Compound; Symmetry; Case; Functional; Result
CsK2Au3Br6; C2/m; -; B1WC; computed direct band gap 4.533 eV
TiRhAs; F-43m; -1% uniaxial strain along [111]; HSE; "computed direct band gap 2.491 eV; strain energy 1.302 meV atom⁻¹; uniaxial stress σ (positive in tension) -2.171 GPa"
SnSi11; No. 115; -; HSE; computed direct band gap 0.907 eV
CaMgS2; No. 166; -; DSH; computed direct band gap 5.164 eV
ordered SnS0.25Se1.75; No. 156; -; HSE; computed direct band gap 1.224 eV
CsKNaSb; P-3m1; -3% uniaxial strain along [11-20]; GGA-PBEsol; computed direct band gap 0.478 eV
LiHfPtAl; No. 216; -; DD-RSH-CAM; computed direct band gap 2.171 eV
Li2Mg2AlGaO6; No. 5; -; optB86b-vdW; computed direct band gap 4.266 eV